compound	system	theory	remark	result
gaseous OsOCl⁻	singlet, anion of: chlorooxoosmium	r²SCAN-D4//ωB97X-D3(BJ)	-	singlet-to-triplet electronic energy change 0.29 eV; electronic energy of the S = 2 state with respect to the S = 0 state 0.83 eV
gaseous Pd(O2CH)⁻	singlet, rearranged, anion of: (formato)palladium	PBE0-D3(BJ)//ωB97X-D3(BJ)	-	singlet-to-triplet electronic energy change 0.43 eV
gaseous Fe(CO)(NO)⁻	singlet, anion of: carbonyl(nitrosyl)iron	ωB97M-V//ωB97X-D3(BJ)	the triplet is spin-contaminated, so the true gap may differ much; spin-contaminated	singlet-to-triplet electronic energy change 0.46 eV
gaseous Mo(allyl)(CO)2⁻	singlet, anion of: (allyl)dicarbonylmolybdenum	B2GP-PLYP-D3(BJ)//ωB97X-D3(BJ)	-	singlet-to-triplet electronic energy change 0.46 eV
gaseous Se(NH2)⁺	singlet, cation of: amidoselenium	PBE0-D3(BJ)//ωB97X-D3(BJ)	-	singlet-to-triplet electronic energy change 0.12 eV
gaseous SbCl2⁻	singlet, anion of: antimony dichloride	r²SCAN-D4//ωB97X-D3(BJ)	a ground state's spin is unsure	singlet-to-triplet electronic energy change -0.10 eV
gaseous W(NtBu)2	name: bis(tert-butylimido)tungsten	B2GP-PLYP-D3(BJ)//ωB97X-D3(BJ)	-	singlet-to-triplet electronic energy change 0.41 eV
gaseous Ni(dmap)2	name: bis(1-dimethylamino-2-propoxo)nickel	B2GP-PLYP-D3(BJ)//ωB97X-D3(BJ)	-	singlet-to-triplet electronic energy change 0.22 eV